DFT results

- cobalt protactinium telluride CoPaTe2 (space group R3m): r2SCAN+rVV10 sizes of spin moments (with spin-orbit coupling, Co) 0.57 μB, sizes of spin moments (with spin-orbit coupling, Pa) 0.37 μB
- PuSe2Br2 (space group P-1): r2SCAN+rVV10 sizes of spin moments (with spin-orbit coupling, Pu) 4.08 μB
- Gd3NpO4Br4 (space group Amm2): r2SCAN+rVV10 sizes of spin moments (with spin-orbit coupling, Gd) 6.81 μB, sizes of spin moments (with spin-orbit coupling, Np) 3.18 μB
- PuPS4 (space group P-1): r2SCAN+rVV10 sizes of spin moments (with spin-orbit coupling, Pu) 4.56 μB, net spin moment (with spin-orbit coupling) 4.85 μB per formula unit
- bismuth magnesium manganese oxide BiMg2MnO6 (space group R3): r²SCAN sizes of spin moments (with spin-orbit coupling, Mn) 2.41 μB, net spin moment (with spin-orbit coupling) 2.00 μB per formula unit
- Gd-Ni-Au compound GdNi4Au (space group F-43m): r²SCAN sizes of spin moments (with spin-orbit coupling, Gd) 7.06 μB, sizes of spin moments (with spin-orbit coupling, Ni) 0.48 μB, net spin moment (with spin-orbit coupling) 5.51 μB per formula unit
- Sr-Ni-Pt compound Sr2NiPt (space group R3m): r2SCAN+rVV10 sizes of spin moments (with spin-orbit coupling, Ni) 0.28 μB
- NiSnBr6 (space group P-31c): r2SCAN+U+rVV10 sizes of spin moments (with spin-orbit coupling, Ni) 1.63 μB
- RbOsH2Br8 (space group P-1): r2SCAN+rVV10 sizes of spin moments (with spin-orbit coupling, Os) 1.54 μB
- Ce-Ni-Au-Sn compound Ce2Ni3AuSn4 (space group P-4m2): r²SCAN sizes of spin moments (with spin-orbit coupling, Ce) 0.98 μB
- matlockite-type EuIF: r2SCAN+rVV10 sizes of spin moments (with spin-orbit coupling, Eu) 6.74 μB, net spin moment (with spin-orbit coupling) 6.98 μB per formula unit
- tantalum molybdenum sulfide Ta2MoS6 (space group Cm): r2SCAN+rVV10 sizes of spin moments (with spin-orbit coupling, Mo) 0.32 μB
- Co-Nb-Sn compound Co2NbSn (space group Fm-3m): r²SCAN sizes of spin moments (with spin-orbit coupling, Co) 1.44 μB, sizes of spin moments (with spin-orbit coupling, Nb) 0.20 μB, net spin moment (with spin-orbit coupling) 2.99 μB per formula unit
- Gd2GeAt2 (space group P-3m1): r2SCAN+rVV10 sizes of spin moments (with spin-orbit coupling, Gd) 7.04 μB
- Tl2NiI4Br2 (space group C2/m): r2SCAN+U+rVV10 sizes of spin moments (with spin-orbit coupling, Ni) 1.53 μB
- zinc iron tin oxide ZnFeSnO4 (space group Imma): r²SCAN sizes of spin moments (with spin-orbit coupling, Fe) 3.45 μB
- Cr2Te2IBr (space group Pmm2): r2SCAN+rVV10 sizes of spin moments (with spin-orbit coupling, Cr) 3.13 μB, sizes of spin moments (with spin-orbit coupling, Te) 0.22 μB, net spin moment (with spin-orbit coupling) 6.09 μB per formula unit
- NaGa2UBr8 (space group P2/m): r2SCAN+rVV10 sizes of spin moments (with spin-orbit coupling, U) 1.37 μB
- europium gallium iodide EuGa2I6 (space group R3): r2SCAN+rVV10 sizes of spin moments (with spin-orbit coupling, Eu) 6.90 μB, net spin moment (with spin-orbit coupling) 6.98 μB per formula unit
- Ce3IBr7 (space group P3m1): r2SCAN+rVV10 sizes of spin moments (with spin-orbit coupling, Ce) 1.26 μB, net spin moment (with spin-orbit coupling) 3.96 μB per formula unit
- NbTeSe (space group R3m): r2SCAN+rVV10 sizes of spin moments (with spin-orbit coupling, Nb) 0.51 μB, net spin moment (with spin-orbit coupling) 0.85 μB per formula unit
- MnPt (platinum manganese) (space group P4/mmm): r²SCAN sizes of spin moments (with spin-orbit coupling, Mn) 4.02 μB
- ordered TiI0.5Br1.5 (space group Pmn2_1): r2SCAN+U+rVV10 sizes of spin moments (with spin-orbit coupling, Ti) 1.62 μB
- GdSbBr6 (space group C2): r2SCAN+rVV10 sizes of spin moments (with spin-orbit coupling, Gd) 6.95 μB, net spin moment (with spin-orbit coupling) 6.98 μB per formula unit
- Hf-Fe-Ir compound Hf4FeIr3 (space group I4/mmm): r²SCAN sizes of spin moments (with spin-orbit coupling, Fe) 2.07 μB, net spin moment (with spin-orbit coupling) 1.94 μB per formula unit
- RbPuH2Br8 (space group P-1): r2SCAN+rVV10 sizes of spin moments (with spin-orbit coupling, Pu) 3.23 μB
- PuH2Br (space group R-3m): r2SCAN+rVV10 sizes of spin moments (with spin-orbit coupling, Pu) 4.03 μB
- Heusler Ni2MnSb: r²SCAN sizes of spin moments (with spin-orbit coupling, Ni) 0.19 μB, sizes of spin moments (with spin-orbit coupling, Mn) 3.86 μB, net spin moment (with spin-orbit coupling) 4.30 μB per formula unit
- GdOAt (space group P4/nmm): r2SCAN+rVV10 sizes of spin moments (with spin-orbit coupling, Gd) 6.82 μB